Calculated properties

C16 Zr2Ni, +0.8% biaxial strain in the (001) plane / WC / density of states within about 0.2 eV of the Fermi level 1.129 states/eV per atom
Al3Ni2 in R-3m, +3% biaxial strain in the (11-20) plane / DFT-LDA / density of states within about 0.2 eV of the Fermi level 0.654 states/eV per atom